Simulation summary

Q: What does r²SCAN give for orthorhombic Zr₂TiO₆ (zirconium titanium oxide) (Pbcn, no. 60)?
A: The average volume per atom is 10.9 Å3/atom.